Simulation summary

| formula | symmetry | method | remark | total magnetic moment per atom [μB per atom] |
|---|---|---|---|---|
| Sc4BiS2 | P63/mmc | r2SCAN+rVV10 | - | 0.00 |
| Ca₇GaRu₁₆O₄₈ | No. 162 | r²SCAN | the magnetic order is undecided | 0.00 |
| Sc₅MgAl₄ | No. 123 | r²SCAN | - | 0.00 |
| zinc peroxide | No. 205 | HSE06 | - | 0.00 |
| Ti₂SnO₆ | No. 136 | r²SCAN | - | 0.00 |
| MnP-type molybdenum monoarsenide | - | PBEsol | - | 0.00 |
| Zr5FeSb3 | P63/mcm | r²SCAN | - | 0.00 |
| Ta₃Te₄S₂ | No. 12 | r2SCAN+D4 | - | 0.00 |
| Rh₃Cu₂ | No. 166 | r²SCAN | the magnetic order is undecided | 0.06 |
| CuGa5Se8 | P-42m | r2SCANh | - | 0.00 |
| witherite (BaCO3) | Pnma | HSE06 | - | 0.00 |
| Hf₄SiN₃ | No. 194 | r²SCAN | - | 0.00 |
| In₃TeS₃ | No. 217 | r²SCAN | - | 0.00 |
| TlAs₃O₈ | No. 147 | HSE06 | - | 0.00 |
| Y₇CdIn₈Te₁₆ | No. 166 | HSEsol | - | 0.00 |
| Ti₂WHg | No. 123 | r²SCAN | - | 0.00 |
| Zr₃Ta₂Ga₃ | No. 193 | r²SCAN | - | 0.00 |
| Cu₁₅Cd₈TiSn₈Te₁₆S₁₆ | No. 1 | r2SCAN+rVV10 | the magnetic order is undecided | 0.02 |
| Ni₂Rh₁₃ | No. 2 | r²SCAN | - | 0.80 |
| Zr₂ZnN | No. 194 | r²SCAN | - | 0.00 |
| BiSb₃Se₆ | No. 11 | r2SCAN+rVV10 | - | 0.00 |
| Ca₃Mo₂O₇ | No. 9 | r2SCAN+U | - | 0.00 |
| CaMg₅P₄ | No. 164 | HSE06 | - | 0.00 |
| Bi4MgO9 | P2/c | r²SCAN | - | 0.00 |
| TiPt5Ga | P4/mmm | r²SCAN | - | 0.00 |
| NaGa2PSe2 | I-4m2 | r2SCAN+rVV10 | - | 0.00 |
| CuNi₂O₄ | No. 2 | r²SCAN | - | 0.14 |
| Ca₃Pt₂Zn | No. 62 | r²SCAN | - | 0.00 |
| Sr₂Cu₂HfS₅ | No. 12 | r²SCAN | - | 0.00 |
| Ge38Sb7AsI8 | R3 | HSEsol | - | 0.00 |
| Ti₂Ni₃Cu₃ | No. 155 | revTPSS | - | 0.00 |
| YNi2As2 | P4/nmm | r²SCAN | - | 0.00 |